DFT results

Compound; Symmetry; Case; Functional; Result
Zr₆Ga₂FeN₃ (zirconium gallium iron nitride); C2/m; -; MACE-MPA-0 (machine-learned potential); K_0 105 GPa
Au₆Sn₂Bi₃Sb (gold tin bismuth antimonide); Amm2; -; r²SCAN; volume 24.4 Å³ per atom
KBaBO₃; C2/m; -; G0W0+BSE; "binding energy of the first direct exciton 0.965 eV; refractive index at 589 nm including excitonic effects 1.754"
Cd3HgTl4Cl4; I-42m; -; GGA-PBEsol; volume 27.9 Å³ per atom
GaAl₂N₃ (gallium aluminum nitride); Cmc2₁; in the unit cell of InAl₂N₃; r²SCAN; "mean nearest-neighbor separation 1.962 angstrom; mean distance d_avg of the 4 nearest atoms from the Ga site 2.025 angstrom"
ZrWIr6; P4/mmm; -; HSE; calculated E_g 0.00 eV
B₂CSe; I4̄2d; -; PBEsol on HSE06 bands + SOC; "mean mobility of electrons over crystal directions at 300 K 564.8 cm² V⁻¹ s⁻¹; basal-plane component of the electron mobility tensor at 300 K 815.6 cm² V⁻¹ s⁻¹; electron mobility (∥ c, 300 K) 63.16 cm² V⁻¹ s⁻¹; isotropically averaged hole mobility (T = 300 K) 902.8 cm² V⁻¹ s⁻¹; hole mobility perpendicular to the c axis at 300 K 889.3 cm² V⁻¹ s⁻¹; μ_h (∥ c, 300 K) 929.8 cm² V⁻¹ s⁻¹"
ordered GaAs₀.₂₅P₀.₇₅; I4̄2m; -; r²SCAN-L; calculated min. direct gap 1.702 eV
GaBAs₂; R3m; -; AM05; minimum optical phonon frequency ω_min at the Γ point (imaginary modes negative) 83.26 cm-1
Sc₂Pt₂Ni₂ZnIn; P4̄m2; -; MACE-MPA-0 (machine-learned potential); K_0 132 GPa
RaNiBr₆ (radium nickel bromide); R3̄m; -; HSE; volume 31.3 Å³ per atom
Ti-Ta-Al compound TiTaAl₄; Amm2; -; r²SCAN+SOC; density of states N(E) averaged over approximately E_F ± 0.2 eV 0.391 states/eV per atom
LaScO₂Te; I4mm; -; HSE; formation energy from the elements -3.03 eV/atom
Mg₄SiGeO₈; F4̄3m; -; HSE; calculated E_g 5.93 eV
ordered InTe₀.₅S₀.₅; Pmn2₁; -; r²SCAN; calculated min. direct gap 1.427 eV
Al₂P (aluminum phosphide); P3̄m1; -; r²SCAN; volume 16.8 Å³ per atom